First-principles data

Calculations on the (001) surface of BaTiS4 (C2/c) (13.9 Å film) with PBEsol yield a conduction band minimum below the vacuum level of 3.98 eV.